Computed values

At the HSE level, a Ga_In⁰ center (site 2 of 2) in rhombohedral scandium indium gallium oxide ScIn2GaO6 [R3] (40-atom cell) shows a calculated widest gap near the Fermi level of 3.701 eV and a calculated gap between filled and empty levels of 3.701 eV.

According to GGA-PBE, the (11-20) surface of In2NP [P3m1] (9.7 Å film) has an ionization energy of 5.1 eV.

According to GGA-PBEsol, a V_Ru⁰ center (next to 8 Al, 3 Cu and 3 Ru) in orthorhombic Ru-Cu-Al compound RuCuAl2 [Amm2] (24-atom cell) has a density of states within about 0.4 eV of the Fermi level of 0.353 states/eV per atom.

According to GGA-PBE, the (0001) surface of corundum-type In2O3 [R-3c] (9.8 Å film) has an ionization energy of 6.4 eV. As measured, In2O3 (Ia-3) has an ionisation energy of 8.15 eV.

According to MACE-MPA-0 (machine-learned potential), the (0001) surface plane of hexagonal GdCl3 (gadolinium chloride) [P63/m] (4.1 Å film) has a surface energy of 0.0 J/m2.

At the r²SCAN level, Hf2Ni8As3P [Amm2] shows a density of 10.08 g/cm³, a mean distance to the nearest neighbour of 2.341 Å, a lattice constant a of 3.664 Å, a lattice constant b of 9.874 Å, a lattice constant c of 9.860 Å and a mean distance from As to its 6 nearest neighbours of 2.330 Å.

According to PBE+D3(BJ), a sheet of ScNbPS2 [R3m] (1 layer) has a mean distance to the nearest neighbour of 2.485 Å, a height between the outermost atoms of 6.106 Å and a lattice constant a of 3.506 Å.

According to r2SCAN+D3(BJ), monoclinic Ga4InAlSe3S3 [Cm] has an energy of mixing from In2Ga4Se3S3 and Al2Ga4Se3S3 in the Cm structure of 3.690 meV/atom.

According to GGA-PBE, trigonal GaInAsP(11-20) surface [P3m1] (6.2 Å film) has a surface energy of 0.5 J/m2.

According to GGA-PBEsol, monoclinic Ge2Bi2SeTe4 [Cm] has a mean distance from Bi to its 6 nearest neighbours of 3.064 Å.

According to LDA, a neutral S vacancy in GeS2 [Ibam] (under -2.4% of biaxial strain in the (001) plane, 36-atom cell, Ge-rich) (remark: doubtful: it includes the strain energy of another functional's geometry) has a defect formation energy of 1.5 eV.

According to GGA-PBEsol, monoclinic Hf2GeSiO8 [C2/m] (remark: doubtful: it includes the strain energy of another functional's geometry) has an energy of formation of -2.8 eV/atom.